BaPt3In2 (space group P6/mmm, #191) by r2SCAN meta-GGA → V/N 22.8 Å³ per atom
Cu8Ga7AsO16 (space group C2/m), (20-1) surface by r2SCAN meta-GGA → γ_surf 0.62 J m-2
ThCu2As2 (space group Pnma, #62) by r2SCAN meta-GGA → V/N 18.8 Å³ per atom
Ca3Pt4ZnAl6 (space group Immm), (010) surface by r2SCAN meta-GGA (remark: on the Ca3Zn side of (010), with the saddle 0.19 eV below the gas) → dissociative adsorption barrier of gas-phase N2 (r2SCAN) 0.00 eV
Rb2As3 (space group Fmmm, #69) by r2SCAN+rVV10 → shear modulus 8 GPa, Young's modulus of elasticity 20 GPa
CdAlSbTe (space group Pmn2_1, #31) by rev-vdW-DF2 → V/N 32.1 Å³ per atom
Ba3Sc4O9 (space group R-3) by r2SCAN meta-GGA → density ρ 5.30 g/cm3, crystal binding energy relative to isolated atoms 6.51 eV atom⁻¹
Ca8HfTi7O24 (space group I4/m) by HSE06 hybrid DFT → theoretical band gap 3.99 eV
LiHoW2O8 (space group P2/c, #13) by r2SCAN meta-GGA → formation energy per atom -2.76 eV atom⁻¹
lithium tantalate (LiTaO3) (space group Pnma, #62) by r2SCAN meta-GGA → compression modulus 88 GPa; vs measured: LiTaO3 (R3c): bulk modulus = 124.6 GPa (single crystal, 298 K, constant E, Reuss value from measured single-crystal elastic constants)
La2MgMoO6 (space group P-1, #2) by r2SCAN+U → formation energy per atom -3.18 eV atom⁻¹
Nd5SnTe5 (space group C2/m, #12) by r2SCAN+rVV10 → shear modulus 30 GPa, Young's modulus of elasticity 74 GPa